At the r2SCAN+D3(BJ)-ATM level, Br_S in a sheet of YZnPS (1 in 8) (remark: doubtful) shows a work function of 4.60 eV. At the DFT-HSE06 level, a (100)-oriented Ag8Sn3 surface [C2/m] (9.1 Å film) shows a work function of 4.20 eV. At the DFT-HSE06 level, a (100)-oriented Au4Cu4In surface [I4/m] (12.1 Å film) shows a work function of 4.67 eV. According to v2-sregTM, a (100)-oriented IrAl3 surface [P42/mnm] (6.5 Å film) has a work function of 4.45 eV. At the DFT-PBEsol level, a (110)-oriented bcc Fe surface [Im-3m] (5.9 Å film) shows a work function of 5.03 eV. In the lab, it shows a work function of 5.05 eV (bcc, single crystal, (110) face). At the DFT-PBEsol level, a (100)-oriented Ir2Zn2B surface [P4/mbm] (8.5 Å film) shows a work function of 4.45 eV. According to DFT-r2SCAN, a thin film exposing the (110) face of YAuCuIn (about 10 Å thick, with Pt for the outermost Au) has a work function of 3.71 eV. According to HISS, an atomically thin sheet of InBi2Te4 [R-3m] (2 layers) has a work function of 4.87 eV. According to DFT-HSE06, a (11-20)-oriented Nb4AuAlC2 surface [P-6m2] (6.2 Å film) (remark: doubtful: the cells may differ in a second way, such as a distortion that only some of them made, so their differences needn't come from the stated change) has a work function of 3.52 eV. According to optB88-vdW, a thin film exposing the (100) face of Ca2MgPt2 (about 9 Å thick) has a work function of 2.69 eV. According to DFT-r2SCAN, the (100) surface of LaNi2Si2 [P4/nmm] (6.1 Å film) has a work function of 3.67 eV. According to HISS, the (010) surface of SrZnGa [Imm2] (11.3 Å film) has a work function of 3.79 eV. At the DFT-r2SCAN level, a (10-10)-oriented Cu5Al surface [P-62m] (15.3 Å film) shows a work function of 4.38 eV. According to DFT-PBEsol, a (110)-oriented Mo3Cr4 surface [I4/mmm] (8.4 Å film) has a work function of 4.74 eV. At the DFT-HSE06 level, a (001)-oriented YAu3Ga2 surface [C2/m] (12.7 Å film) shows a work function of 3.90 eV. According to vdW-DF2, a (110)-oriented Zr5MoRh4 surface [P4/mmm] (4.7 Å film) has a work function of 3.55 eV.